With r2SCAN+rVV10, we obtain for ordered Mg0.5Cd0.5Te (Pmc2_1) a Mg-site Vzz of 0.078 ×10²¹ V/m², an electric field gradient asymmetry η at the magnesium nucleus of 0.83, a magnitude of the Mg quadrupole coupling constant of 0.375 MHz, a highest pure quadrupole resonance frequency of magnesium of 0.102 MHz, a Cd-site Vzz of -0.30 ×10²¹ V/m² and an electric field gradient asymmetry η at the cadmium nucleus of 0.87.
Calculations on K3Sb2Cl9 (P-3m1) with r2SCAN+rVV10 yield a Sb-site Vzz of -4.76 ×10²¹ V/m², an electric field gradient asymmetry η at the antimony nucleus of 0.00, a magnitude of the Sb quadrupole coupling constant of 62.5 MHz and a highest pure quadrupole resonance frequency of antimony of 18.8 MHz.
With r2SCAN+rVV10, we obtain for C16H13Cl2P (P-1) a P-site Vzz of -18.3 ×10²¹ V/m² and an electric field gradient asymmetry η at the phosphorus nucleus of 0.29.
With r2SCAN+rVV10, we obtain for BaMgPd (Cmcm) a Ba-site Vzz of 4.78 ×10²¹ V/m², an electric field gradient asymmetry η at the barium nucleus of 0.11, a magnitude of the Ba quadrupole coupling constant of 27.3 MHz, a highest pure quadrupole resonance frequency of barium of 13.7 MHz, a Mg-site Vzz of 0.07 ×10²¹ V/m² and an electric field gradient asymmetry η at the magnesium nucleus of 0.46.
With DFT (r2SCAN), we obtain for BaAuSn2 (C2/c) a Ba-site Vzz of 2.13 ×10²¹ V/m², an electric field gradient asymmetry η at the barium nucleus of 0.17, a magnitude of the Ba quadrupole coupling constant of 12.2 MHz, a highest pure quadrupole resonance frequency of barium of 6.11 MHz, a Sn-site Vzz of -13.6 ×10²¹ V/m² and an electric field gradient asymmetry η at the tin nucleus of 0.66.
Calculations on Tl3TmBi2Se6 (C2/m) with r2SCAN+rVV10 yield a Bi-site Vzz of -3.02 ×10²¹ V/m², an electric field gradient asymmetry η at the bismuth nucleus of 0.08, a magnitude of the Bi quadrupole coupling constant of 30.8 MHz and a highest pure quadrupole resonance frequency of bismuth of 5.13 MHz.
Calculations on Ca2PtAu3Sn4 (P-4m2) with DFT (r2SCAN) yield a Ca-site Vzz of 0.48 ×10²¹ V/m², an electric field gradient asymmetry η at the calcium nucleus of 0.78, a magnitude of the Ca quadrupole coupling constant of 0.473 MHz and a highest pure quadrupole resonance frequency of calcium of 0.095 MHz.
With DFT (r2SCAN), we obtain for Ti4InC2Se (P-6m2) a Se-site Vzz of 6.20 ×10²¹ V/m² and an electric field gradient asymmetry η at the selenium nucleus of 0.00.
With DFT (r2SCAN), we obtain for K2Pb(BO3)2 (R-3m) a B-site Vzz of 2.71 ×10²¹ V/m², an electric field gradient asymmetry η at the boron nucleus of 0.00, a magnitude of the B quadrupole coupling constant of 2.66 MHz, a highest pure quadrupole resonance frequency of boron of 1.33 MHz, an O-site Vzz of -10.2 ×10²¹ V/m² and an electric field gradient asymmetry η at the oxygen nucleus of 0.94.
With r2SCAN+rVV10, we obtain for ordered TlBa0.5Ca0.5I3 (R3) a Ba-site Vzz of 2.63 ×10²¹ V/m², an electric field gradient asymmetry η at the barium nucleus of 0.00, a magnitude of the Ba quadrupole coupling constant of 15.0 MHz, a highest pure quadrupole resonance frequency of barium of 7.50 MHz, a Ca-site Vzz of 0.116 ×10²¹ V/m² and an electric field gradient asymmetry η at the calcium nucleus of 0.00.
With DFT (r2SCAN), we obtain for Sc5Pb3 (P6_3/mcm) a Pb-site Vzz of 26.3 ×10²¹ V/m² and an electric field gradient asymmetry η at the lead nucleus of 0.20.
With r2SCAN+U, we obtain for GaCrSbO6 (P4_2nm) a Ga-site Vzz of 2.43 ×10²¹ V/m², an electric field gradient asymmetry η at the gallium nucleus of 0.05, a magnitude of the Ga quadrupole coupling constant of 10.1 MHz, a highest pure quadrupole resonance frequency of gallium of 5.03 MHz, a Cr-site Vzz of -9.91 ×10²¹ V/m² and an electric field gradient asymmetry η at the chromium nucleus of 0.30.
With r2SCAN+rVV10, we obtain for Rb3Y3SnSe8 (R-3m) a Rb-site Vzz of -5.87 ×10²¹ V/m², an electric field gradient asymmetry η at the rubidium nucleus of 0.34, a magnitude of the Rb quadrupole coupling constant of 18.9 MHz, a highest pure quadrupole resonance frequency of rubidium of 9.66 MHz, an Y-site Vzz of 2.37 ×10²¹ V/m² and an electric field gradient asymmetry η at the yttrium nucleus of 0.04.
With r2SCAN+U, we obtain for LiAgCuCl4 (Imma) a Cu-site Vzz of 16.8 ×10²¹ V/m², an electric field gradient asymmetry η at the copper nucleus of 0.15, a magnitude of the Cu quadrupole coupling constant of 89.1 MHz and a highest pure quadrupole resonance frequency of copper of 44.7 MHz.
With DFT (r2SCAN), we obtain for Zr3Rh4In (Pmma) an In-site Vzz of -1.26 ×10²¹ V/m², an electric field gradient asymmetry η at the indium nucleus of 0.64, a magnitude of the In quadrupole coupling constant of 23.5 MHz and a highest pure quadrupole resonance frequency of indium of 3.78 MHz.
With DFT (r2SCAN), we obtain for Ra2RhNbO6 (Fm-3m) a Ra-site Vzz of 0.00 ×10²¹ V/m², a Rh-site Vzz of 0.00 ×10²¹ V/m², a Nb-site Vzz of 0.00 ×10²¹ V/m², an O-site Vzz of 8.99 ×10²¹ V/m², an electric field gradient asymmetry η at the oxygen nucleus of 0.00 and a magnitude of the O quadrupole coupling constant of 5.56 MHz.